Simulation summary

[ωB97M(2)//PBE0-D3(BJ)] the gas-phase reaction BH2N(CH3)2 → BN(CH3)2 + H2 (remark: not checked against measurements): enthalpy change for the reaction at 298 K = 309.8 kJ mol⁻¹
[r²SCAN-D4//ωB97X-D3(BJ)] gaseous V(OiPr)2⁻, triplet, anion of: diisopropoxovanadium (remark: the singlet is spin-contaminated, so the true gap is probably about twice this): Eel(S = 0) − Eel(S = 1) = 0.18 eV
[HSE06 on r²SCAN geometries] amorphous InGaZnO4 (a-InGaZnO4), O atom (of a hydroxyl; neighbours Zn at 1.93 Å (which has 4 O), In at 2.08 Å (6 O); H at 0.986 Å; 0.99 Å from the defect) at interstitial H (charge +1; as a hydroxyl; nearest metals Zn at 2.5 Å, In at 2.6 Å, Ga at 3.0 Å, In at 3.0 Å and In at 3.2 Å) (remark: such values missed their lab check; a learned potential made the glass; includes a lasting rearrangement of the glass): ¹⁷O quadrupolar coupling constant C_Q = 7.02 MHz, electric field gradient asymmetry parameter = 0.50
[B2GP-PLYP-D3(BJ)//ωB97X-D3(BJ)] the gas-phase dissociative ionization e⁻ + WCp2H2 → WCp2H + H⁺ + 2 e⁻ (remark: not checked against measurements): thermochemical threshold at 0 K = 16.71 eV
[r²SCAN + T-matrix and Boltzmann transport] GaAs (gallium arsenide), Mo-for-Ga substitution, charge state +1, 2 unpaired electrons, free-carrier scattering neglected, defect concentration 1 × 10²⁰ cm⁻³ (remark: this method missed its lab check on dopants that give free carriers; the defect's scattering is probably a little low; leaves out scattering by the defect's spin or reorientation): phonon heat conductivity at a temperature of 200 K = 47.0 W/m-K, phonon heat conductivity at a temperature of 400 K = 24.6 W/m-K, phonon heat conductivity at a temperature of 600 K = 16.4 W/m-K
[ωB97M-V/SMD//B3LYP-D4 with 12 explicit outer waters and a learned potential's vibrations] the aqueous conversion of [Sb(HPO4)(OH)2(H2O)]⁻ (seesaw, singlet, ligand bound by 1 phosphoryl O, protonated at phosphoryl O) to [Sb(H2PO4)(OH)3]⁻ (seesaw, singlet, ligand bound by 1 phosphoryl O, protonated at phosphoryl O ×2), balanced by liquid water; ligand, in any protonation state: phosphate (remark: not checked against measurements; unsure by about 10 kJ/mol): standard Gibbs energy change (ΔG°, 25 °C) = 9.0 kJ mol⁻¹
[rev-vdW-DF2] CH3CH(CH3)NC(CH3)NC(CH3)CH3 adsorbed on Cu(111): closest C(ads)–Cu(surf) contact = 2.08 Å, closest N(ads)–Cu(surf) contact = 1.99 Å, maximum C-C bond length within the adsorbate = 1.53 Å, largest C-N bond length inside the adsorbate = 1.48 Å
[harmonic transition-state theory on RPBE//rev-vdW-DF2] reaction NbCp(CO)* → Nb(Cp)* + CO* on Si-terminated NbSi2(10-12) (remark: no saddle, as the path falls straight to the products): log10 kb (s⁻¹ per site, unit coverages) at 300 °C = 4.3
[PBEsol ΔSCF on r²SCAN+rVV10 geometries] uncovered (110) face of molybdenum, C atom (bonded to 3 H and O) of intact adsorbed MeOH, θ = 0.89 nm⁻² (remark: at best metastable, as a reacted form is lower): EB(C 1s) (EF = 0, calibrated to one experimental line) = 286.45 eV
[optB88-vdW//rev-vdW-DF2] CH3CH2CH3 on Si-terminated tetragonal WSi2(112) (remark: the same calculation in rev-vdW-DF2 missed its lab check): adsorption energy (negative values indicate binding) = -0.40 eV, formation energy w.r.t. CH4(g) + H2(g) = 0.94 eV
[rev-vdW-DF2] Bi-for-Se substitution in suspended single-layer SnSe with puckered (phosphorene-like) structure (remark: a carrier spreads over the cell; a lower bound, as the guest's own compounds aren't counted; not checked against measurements): Sn-rich formation energy for charge state q = 0, with bismuth supplied from solid Bi = 1.04 eV, Se-rich formation energy for charge state q = 0, with bismuth supplied from solid Bi = 1.72 eV
[LDA on r²SCAN+rVV10 geometries] Sc substituting for Al paired with O substituting for N at the 180° domain wall on (21-30) in wurtzite AlN, IDB* model, kink interval 2½ cells, step mechanism: kink motion, charge: +1, sites: (0.333, 0.667, 0) and (-0.333, 0.333, 0) in nonpolar parent cell coordinates, wall area per defect: 82 Å² (remark: not checked against measurements; uncorrected for its images' field, which can attract the wall): overall energy barrier for the domain wall to pass the defect, easier direction = 1.227 eV, maximum cumulative energy rise as the domain wall passes the defect, harder direction = 1.227 eV